Simulation summary

When an unsupported (101) nanosheet comprising 5 cationic layers of t-HfO2 (P42/nmc) (indexed on a 3.6 × 3.6 × 5.2 Å cell, with 1 HF taken up on each face per 45 Å² cell) is calculated with one-shot HSE06 on r²SCAN+rVV10 orbitals and geometries (remark: not checked against measurements; sensitive to the arrangement of H; the k-mesh can miss a band edge), the bulk-referenced electron affinity (average of the two surfaces) is 2.23 eV.
We ran r²SCAN+rVV10 on a free-standing (010) slab of monoclinic (P21/c) ZrO2 with 6 cation layers (with 2 NH3 taken up on each face per 27 Å² cell) (remark: not checked against measurements; sensitive to the arrangement of H; the k-mesh can miss a band edge) and found that its bulk-referenced electron affinity (average of the two surfaces) is 0.68 eV.